Simulation summary

Q: What does DD-r2SCAN + one-dimensional multiphonon theory with HSE06 coupling give for Re substituting for Si (Re_Si) in 4H-CSi (space group P63mc) (at a cubic (k) Si lattice site, total spin moment 1 μB in the +2 charge state and 2 μB in the +1 charge state) (remark: such values missed their lab check badly, and real capture can be far faster)?
A: The hole capture cross section by direct multiphonon emission at room temperature for the defect in charge state +1 is 8.2e-19 cm².

Task: estimate the DD-r2SCAN + one-dimensional multiphonon theory with HSE06 coupling result for a pair made of In substituting for Hf and an O vacancy defect (In_Hf–Vac_O) in monoclinic HfO2 (O site with Hf coordination number 3 and average bond distance 2.08 Å, supercell moment 0 μB for charge -1, 1 μB for charge -2) (remark: such values missed their lab check badly, and real capture can be far faster).
Answer: σ_n(T = 300 K) for direct multiphonon capture of an electron at a defect of charge -1 6.4e-17 cm²